{"compound": "amorphous InGaZnO4 of low density (4.75 g/cm³)", "system": "O atom (neighbours Ga at 1.80 Å (which has 4 O), Ga at 1.86 Å (4 O), Ga at 2.27 Å (4 O); 2.59 Å from the defect) at an O vacancy (charge 0; the missing O was bonded to 2 In and 1 Ga; nearest metals Ga at 1.4 Å, In at 2.0 Å, In at 2.0 Å, Ga at 3.1 Å and Zn at 3.1 Å), 1 eV broadening, energy scale calibrated to ZnO's measured peak", "method": "LAK with a full core hole on r2SCAN geometries", "remark": "not checked against measurements; a learned potential made the glass", "peak absorption cross section at the oxygen K edge (1st peak out of 2) [Mb]": 0.91, "oxygen K-edge photoabsorption cross section at peak 2 of 2 [Mb]": 0.86}
{"compound": "amorphous multicomponent oxide with In, Ga and Zn cations in a mole ratio of 2:3:1", "system": "O atom (neighbours Ga at 1.84 Å (which has 5 O), Ga at 1.84 Å (4 O)), defect-free, quenched sample 7, 1 eV broadening, energy scale calibrated to ZnO's measured peak", "method": "LAK with a full core hole on r2SCAN geometries", "remark": "not checked against measurements; a learned potential made the glass", "peak absorption cross section at the oxygen K edge (1st peak out of 4) [Mb]": 1.18, "oxygen K-edge photoabsorption cross section at peak 2 of 4 [Mb]": 0.81, "σ_peak (O K-edge XAS, peak 3 of 4) [Mb]": 0.52, "peak absorption cross section σ_peak at the oxygen K edge (4th peak out of 4) [Mb]": 0.45}
{"compound": "amorphous oxide of Ga and Zn in the atomic ratio 1:2", "system": "O atom (neighbours Ga at 1.89 Å (which has 4 O), Ga at 1.90 Å (4 O), Zn at 2.07 Å (4 O)), defect-free, quenched sample 7, 1 eV broadening, energy scale calibrated to ZnO's measured peak", "method": "LAK with a full core hole on r2SCAN geometries", "remark": "not checked against measurements; a learned potential made the glass", "peak absorption cross section at the oxygen K edge (1st peak out of 4) [Mb]": 1.11, "oxygen K-edge photoabsorption cross section at peak 2 of 4 [Mb]": 1.00, "σ_peak (O K-edge XAS, peak 3 of 4) [Mb]": 0.58, "peak absorption cross section σ_peak at the oxygen K edge (4th peak out of 4) [Mb]": 0.44}
{"compound": "amorphous oxide of In and Ga in the atomic ratio 1:1", "system": "O atom (neighbours Ga at 1.90 Å (which has 4 O), In at 2.11 Å (5 O), In at 2.22 Å (6 O), Ga at 2.34 Å (6 O)), defect-free, quenched sample 6, 1 eV broadening, energy scale calibrated to ZnO's measured peak", "method": "r2SCAN with a full core hole", "remark": "not checked against measurements; a learned potential made the glass", "peak absorption cross section at the oxygen K edge (1st peak out of 4) [Mb]": 1.10, "oxygen K-edge photoabsorption cross section at peak 2 of 4 [Mb]": 0.77, "σ_peak (O K-edge XAS, peak 3 of 4) [Mb]": 0.72, "peak absorption cross section σ_peak at the oxygen K edge (4th peak out of 4) [Mb]": 0.40}